Simulation summary

Crystal  Space group  System  Theory  Calculated widest band gap in the vicinity of the Fermi level [eV]  Calculated gap between the highest occupied and lowest unoccupied levels [eV]  experiment
lanthanum(III) selenide (La$_{2}$Se$_{3}$)  P2$_{1}$/m  neutral native La interstitial, 30-atom host supercell  rVV10  0.658  0.000  undoped La2Se3 (I-43d): band gap = 2.3 eV
ordered Hg$_{0.2}$Zn$_{0.8}$Te  I-4m2  neutral Te-site vacancy (site 2 of 3), 30-atom host supercell  HSE06  1.681  1.681  -